SiO₂(101) (α-cristobalite, 4.9 single silanols/nm²), band of the O-H stretch of weakly hydrogen-bonded OH bonded to Si (one mode per cell) at the reacting site before the step O-Ru(C5H5)* + H2O → O-Ru(OH)* + CpH (earlier: RuCp2 binds at O-H and loses Cp as CpH), 1.6 nm² cell | rev-vdW-DF2 (remark: not checked against measurements) | infrared band strength per cell for out-of-plane polarisation 4.9 km/mol
clean Si(001)-2×1, band of the bend of SiH bonded to three Si (2 modes per cell) at the reacting site after the step SiH3Cl(g) → SiH2Cl* + H* (at neighbouring atoms of two dimers in one row (bare Si and bare Ge)), 2.4 nm² cell | rev-vdW-DF2 (remark: not checked against measurements; the product may have lower forms) | infrared band strength per cell for out-of-plane polarisation 0.1 km/mol
clean Mo(110), band of the antisymmetric stretch of H bonded to Mo and Si (mixed with the symmetric stretch of H bonded to Mo and Si; one mode per cell) at the reacting site after the step SiH3* → SiH2* + H* (earlier: SiH4 dissociates at its bond to H), 1.1 nm² cell | GGA-PBEsol (remark: not checked against measurements; the product may have lower forms) | infrared band strength per cell for out-of-plane polarisation 0.6 km/mol
α-Al₂O₃(0001) (hydroxylated, bridging OH: 15.3 nm⁻²), band of the bend of OH bonded to two Al (the 3rd highest in wavenumber of 3 such; 2 modes per cell) at the reacting site after the step O-H* + SiPh(OMe)3 → O-SiPh(OMe)2* + MeOH, 1.4 nm² cell | r2SCAN+rVV10 (remark: not checked against measurements; the product may have lower forms) | infrared band strength per cell for out-of-plane polarisation 9.3 km/mol
otherwise H-covered Si0.25Ge0.75(001)-2×1, band of the antisymmetric Si-B stretch of BH2 bonded to two Si (mixed with the motion of the slab's own bonds; one mode per cell) at the reacting site after the step B2H6(g) → BH3* + BH3(g) (at the two atoms of one dimer (bare Si and bare Si)), 2.5 nm² cell | GGA-PBEsol (remark: not checked against measurements; the product may have lower forms; rough, from few k-points) | infrared band strength per cell, summed over the two in-plane axes 53 km/mol
HfO₂(-111) (monoclinic, hydroxylated, terminal OH 2.3/nm², bridging OH 2.3/nm²), band of the bend of CH bonded to two C and Ru (mixed with the C-C stretch of CH bonded to two C and Ru; the 2nd highest in wavenumber of 4 such; 2 modes per cell) at the reacting site after the step O-H* + Ru(EtCp)(dmpd) → O-Ru(EtCp)* + Hdmpd (dmpd = 2,4-dimethylpentadienyl), 1.3 nm² cell | GGA-PBEsol (remark: not checked against measurements; the product may have lower forms) | infrared band strength per cell for out-of-plane polarisation 0.1 km/mol
β-Si₃N₄(0001) (NH₂: 6.0 nm⁻², NH: 6.0 nm⁻²), band of the symmetric C-H stretch of CH2 bonded to two C (one mode per cell) at the reacting site after the step N-H* + Si(nPr)(OMe)3 → N-Si(nPr)(OMe)2* + MeOH, 1.5 nm² cell | GGA-PBEsol (remark: not checked against measurements; the product may have lower forms) | infrared band strength per cell for out-of-plane polarisation 3.0 km/mol
a-InGaZnO₄ surface at a coverage of 6.9 OH/nm², band of the bend of OH bonded to Ga and In (mixed with the bend of OH bonded to two Zn; the 3rd highest in wavenumber of 4 such; one mode per cell) at the reacting site after the step O-H* + O-WF5* → (O)2WF4* + HF (earlier: WF6 binds at O-H and loses F as HF), 1.2 nm² cell | GGA-PBEsol (remark: not checked against measurements; one small patch, and a learned potential made the glass; the product may have lower forms; rough, from few k-points) | infrared band strength per cell, summed over the two in-plane axes 40 km/mol
Ru(0001), with a quarter layer of O in hcp hollows (2×2), band of the C-H stretch of CH3 bonded to N (the highest in wavenumber of 4 such; one mode per cell) at the reacting site after the step Hf(NMe2)4 → Hf(NMe2)3* + NMe2*, 1.0 nm² cell | r2SCAN+rVV10 (remark: not checked against measurements; the product may have lower forms) | infrared band strength per cell for out-of-plane polarisation 0.0 km/mol
bare Co(0001), band of the C-N stretch of NH bonded to C and two Co (one mode per cell) at the reacting site after the step aniline → NHPh* + H* (aniline dissociates at a bond to H), 0.8 nm² cell | GGA-PBEsol (remark: not checked against measurements; the product may have lower forms) | infrared band strength per cell for out-of-plane polarisation 0.8 km/mol
hydroxylated anatase TiO2(001), with 4.7 terminal OH per nm², band of the torsion of OH bonded to Ti (mixed with the bend of OH bonded to Ti; the higher in wavenumber of 2 such; one mode per cell), 1.3 nm² cell | GGA-PBEsol (remark: not checked against measurements; the real surface's full reconstruction is left out) | infrared band strength per cell for out-of-plane polarisation 0.2 km/mol
clean Rh(111), band of the rock of CH3 bonded to In (the 3rd highest in wavenumber of 3 such; 2 modes per cell) at the reacting site after the step InMe3 → InMe2* + Me*, 1.0 nm² cell | GGA-PBEsol (remark: not checked against measurements; the product may have lower forms) | infrared band strength per cell for out-of-plane polarisation 1.1 km/mol
Ge(100)-(2×1), with one H on each dimer atom, band of the scissor of CH2 bonded to C and N (mixed with the antisymmetric deformation of CH3 bonded to N; one mode per cell) at the reacting site after the step Ge-H* + Hf(NEtMe)4 → Ge-NEtMe* + HfH(NEtMe)3, 1.3 nm² cell | r2SCAN+rVV10 (remark: not checked against measurements; the product may have lower forms) | infrared band strength per cell for out-of-plane polarisation 0.1 km/mol
clean Ir(111), band of the Ir-F stretch of F bonded to Ir (one mode per cell) at the reacting site after the step MoF6 → MoF5* + F*, 1.0 nm² cell | r2SCAN+rVV10 (remark: not checked against measurements; the product may have lower forms) | infrared band strength per cell for out-of-plane polarisation 8.3 km/mol
H-saturated Si₀.₅Ge₀.₅(100)-(2×1) with one H per dimerized surface atom, band of the rock of CH3 bonded to C (mixed with the rock of CH2 bonded to C and N; one mode per cell) at the reacting site after the step Si-H* + Hf(NEtMe)4 → Si-Hf(NEtMe)3* + HNEtMe, 1.2 nm² cell | rev-vdW-DF2 (remark: not checked against measurements; one random arrangement of the alloy; the product may have lower forms) | infrared band strength per cell for out-of-plane polarisation 0.2 km/mol
bare ZnO(10-10) in the wurtzite structure, band of the antisymmetric Zn-O stretch of O bonded to Mo and three Zn (mixed with the antisymmetric Mo-O stretch of O bonded to Mo and three Zn; the higher in wavenumber of 2 such; one mode per cell) at the reacting site after the step MoO2Cl2 → MoO2Cl* + Cl*, 1.3 nm² cell | r2SCAN+rVV10 (remark: not checked against measurements; the product may have lower forms; less sure, as it couples to atoms that were held) | infrared band strength per cell for out-of-plane polarisation 0.3 km/mol
clean Cu(110), band of the symmetric Cu-O stretch of O bonded to two Cu and Mo (one mode per cell) at the reacting site after the step MoO2Cl2 → MoO2Cl* + Cl*, 1.1 nm² cell | r2SCAN+rVV10 (remark: not checked against measurements; the product may have lower forms) | infrared band strength per cell for out-of-plane polarisation 2.3 km/mol